{"formula": "ClSbSe", "sg": "P6₃mc, #186", "xc": "r2SCAN+D3(BJ)", "theoretical smallest direct gap [eV]": 1.140}
{"formula": "LaWN3", "sg": "C2/m", "xc": "hybrid DFT (HSE06)", "mean distance from the La site to its 7 nearest neighbours [Å]": 2.551}
{"formula": "magnesium tin selenide (MgSnSe₂)", "sg": "P6̄m2, #187", "case": "keeping the MgZnSe₂ lattice", "xc": "DFT (LDA)", "density of states within about 0.2 eV of the Fermi level [states/eV per atom]": 0.090}
{"formula": "platinum gold antimonide (PtAuSb₂)", "sg": "P3̄m1, #164", "xc": "PET-OMat-S (machine-learned potential)", "remark": "without LO-TO splitting", "top optical phonon [cm-1]": 155}
{"formula": "Nd2FeCoO6", "sg": "P4/mmm", "case": "at 10 GPa", "xc": "DFT-PBEsol", "net moment [μB/atom]": 0.9}
{"formula": "intermetallic WMo₁₁", "sg": "Immm, #71", "case": "+5.4% shear deformation between [001] and [010]", "xc": "vdW-DF-C09", "theoretical band gap [eV]": 0.0}
{"formula": "cesium technetium fluoride (CsTcF₆)", "sg": "R3̄m, #166", "case": "ε_biax = +1.5% in the (0001) plane", "xc": "DFT-PBEsol", "volume [Å³/atom]": 18}
{"formula": "As₄BIn₅Sb₂", "sg": "P3m1, #156", "xc": "PET-OMAD-S (machine-learned potential)", "elastic constant C44 [GPa]": 19.07, "Poisson's ratio (Hill average)": 0.352, "Vickers hardness (empirical estimate) [GPa]": 2.582, "longitudinal speed of sound in a polycrystal [km/s]": 3.650, "transverse speed of sound in a polycrystal [km/s]": 1.746, "elastic Debye temperature [K]": 192.9}